Computed values

[r2SCAN+U] AlMoO3 in C2/c, monoclinic, (1 0 0) slab: surface formation energy = 1.64 J m⁻²
[r2SCAN+rVV10] AsTeSe3 in P2_1/m, monoclinic, (1 0 1) slab (remark: perhaps lowered by a distortion): surface formation energy = 0.19 J m⁻²
[DFT (r2SCAN)] Hf2Ti3C4 in C2/m, monoclinic, (3 1 -2) slab: surface formation energy = 1.88 J m⁻²
[DFT (r2SCAN)] Pm3Er in P6_3/mmc, hexagonal, (20-23) slab: surface formation energy = 1.00 J m⁻²
[DFT (r2SCAN)] Hf6C in R-3, rhombohedral, (10-11) slab: surface formation energy = 2.00 J m⁻²
[DFT (r2SCAN)] ilmenite-type NaNbO3, (10-14) slab: surface formation energy = 0.60 J m⁻²
[DFT (r2SCAN)] ScHf5Si4 in Amm2, (113) surface: surface formation energy = 2.01 J m⁻²
[r2SCAN+rVV10] ilmenite-type MgSnO3 in R-3, (0001) surface: surface formation energy = 1.25 J m⁻²
[r2SCAN+rVV10] TlGaTe2 in I4/mcm, (110) surface: surface formation energy = 0.31 J m⁻²
[DFT (r2SCAN)] MnBrF in Pmmn, orthorhombic, (0 0 1) slab: surface formation energy = 0.03 J m⁻²
[DFT (r2SCAN)] Mg4TiN4 in P-1, (010) surface: surface formation energy = 1.62 J m⁻²
[DFT (r2SCAN)] Li2LaNb2O7 in I4/mmm, tetragonal, (0 0 1) slab: surface formation energy = 0.85 J m⁻²